DFT results

formula, symmetry, system, theory, remark, result
InP (indium(III) phosphide), -, "Cd substitutional on In, charge -1", DFT-HSE06, -, diagonal element of the isotropic on-site force-constant matrix of Cd 6.2 eV/Å²
3C-silicon carbide, F-43m, "Cd substitutional on Si, charge +1, 3 unpaired electrons", DFT-r2SCAN, -, on-site force constant of Cd along the softest direction 12.2 eV/Å²; on-site force constant of Cd along the intermediate principal axis 12.6 eV/Å²; maximum principal value of the onsite force-constant tensor Φ_ii of the cadmium atom 12.6 eV/Å²
alpha-Al2O3, R-3c, "Cd on Al's site, charge -1", DFT-HSE06, -, on-site force constant of Cd along the softest direction 11.9 eV/Å²; on-site force constant of Cd along the intermediate principal axis 25.3 eV/Å²; maximum principal value of the onsite force-constant tensor Φ_ii of the cadmium atom 25.3 eV/Å²
MgO, Fm-3m, "Cd on Mg's site, neutral", DFT-PBEsol, -, diagonal element of the isotropic on-site force-constant matrix of Cd 14.8 eV/Å²
AlN (aluminum nitride), -, "Cd substitutional on Al, charge -1", DFT-PBEsol, "from a small supercell, whose images affect the defect strongly", on-site force constant of Cd along the softest direction 13.1 eV/Å²; on-site force constant of Cd along the intermediate principal axis 13.4 eV/Å²; maximum principal value of the onsite force-constant tensor Φ_ii of the cadmium atom 13.4 eV/Å²